Crystal  Space group  Theory  Result
C11b Zr₂Pd  -  r²SCAN  position of the reflectivity dip 480 nm; R_min at the reflectivity dip 57 %
LiTl₂YbCl₆  P2₁/c  r2SCAN+rVV10  total magnetic moment per atom 0.1 Bohr magnetons per atom
VFePt  Cmcm  r²SCAN  total magnetic moment per atom 0.0 Bohr magnetons per atom
TaRhCu  Ama2  r²SCAN  number of 5d electrons per tantalum atom in filled states 3.9; centre of gravity of the occupied Ta 5d states with respect to the Fermi energy -3.15 eV; number of 4d electrons per rhodium atom in filled states 8.3; centre of gravity of the occupied Rh 4d states with respect to the Fermi energy -3.26 eV; number of 3d electrons per copper atom in filled states 9.6; centre of gravity of the occupied Cu 3d states with respect to the Fermi energy -3.59 eV
Ti₂TaTe₆  C2/m  r2SCAN+rVV10  modulus of rigidity 22.2 GPa; elastic modulus 54.0 GPa; Poisson's ratio 0.22; crystallographic density Dx 7.01 g/cm3; incompressibility K 28.2 GPa; universal elastic anisotropy (AU) 1.5
C₆H₈MnN₂O₄S  Cmcm  HSE06  theoretical smallest direct gap 4.11 eV
GdAgGe  P6̄2m  r²SCAN  elastic stiffness constant C11 146 GPa; elastic stiffness constant C12 49.0 GPa; elastic stiffness constant C13 62.0 GPa; elastic stiffness constant C33 153 GPa; elastic stiffness constant C44 63.7 GPa
La₂Pd₆As₃  P6̄2m  r²SCAN  magnitude of e²qQ/h at the As site 18.3 MHz; highest As NQR frequency 9.89 MHz